We ran r²SCAN on Sr5CaMg2Ag4 in I4/mmm (remark: without LO-TO splitting) and found that its highest Γ-point phonon frequency is 170 cm-1. We ran PET-OMAD-S (machine-learned potential) on Ta$_2$Zr$_2$SiGe in Imma, orthorhombic (-1% (001) biaxial strain) (remark: without LO-TO splitting) and found that its highest Γ-point phonon frequency is 343 cm-1. When Zn$_2$Be$_3$Te$_5$ in R3m, rhombohedral is calculated with GGA-PBEsol (remark: without LO-TO splitting), the highest Γ-point phonon frequency is 494 cm-1. When In$_2$BN$_2$P in Imm2, orthorhombic is calculated with r²SCAN (remark: without LO-TO splitting), the highest Γ-point phonon frequency is 859 cm-1. We ran HSE on W$_4$ZrSc in F$\bar{4}$3m, cubic (-0.75% (111) biaxial strain) (remark: without LO-TO splitting) and found that its highest Γ-point phonon frequency is 257 cm-1. We ran MACE-MPA-0 (machine-learned potential) on In$_4$AuPd$_2$ in C2/m, monoclinic ([010]–[001] shear strain: +4.5%) (remark: without LO-TO splitting) and found that its highest Γ-point phonon frequency is 147 cm-1. When NiO$_2$ in P6$_3$mc, hexagonal (-0.75% (0001) biaxial strain) is calculated with vdW-DF-cx (remark: doubtful: it relaxed to a cell whose proportions differ from the given one's by over 8%; without LO-TO splitting), the highest Γ-point phonon frequency is 666 cm-1. We ran GGA-PBEsol on ZnMgS$_2$ in P3m1, trigonal (at 2 gigapascals) (remark: without LO-TO splitting) and found that its highest Γ-point phonon frequency is 379 cm-1. We ran r²SCAN on Zn$_2$Cd$_3$MgS$_6$ in P3m1, trigonal (remark: without LO-TO splitting) and found that its highest Γ-point phonon frequency is 386 cm-1. When InRbSe in Cmcm, orthorhombic is calculated with PET-MAD-S 1.6 (machine-learned potential) (remark: without LO-TO splitting), the highest Γ-point phonon frequency is 179 cm-1. When Ta$_3$NaCs$_2$O$_9$ in P$\bar{3}$m1, trigonal is calculated with r2SCAN+D3(BJ)-ATM (remark: without LO-TO splitting), the highest Γ-point phonon frequency is 842 cm-1. When Cu$_2$MgCa$_3$ in P4/mmm, tetragonal (-0.5% (100) biaxial strain) is calculated with PET-OMat-S (machine-learned potential) (remark: without LO-TO splitting), the highest Γ-point phonon frequency is 199 cm-1.